Calculated properties

clean Ru(0001), C atom (in C4O4W; bonded to O and W; one of 2 alike) of the adsorbed product of the step W(CO)5* → W(CO)4* + CO* (earlier: W(CO)6 dissociates at its bond to CO), adsorbed at an areal density of 0.99/nm² by r2SCAN+rVV10 (remark: the product may have lower forms) => carbon–oxygen bond length 1.14 Å, carbon–tungsten bond length 2.02 Å, height h above the top non-H atom of the adsorbate-free slab 3.9 Å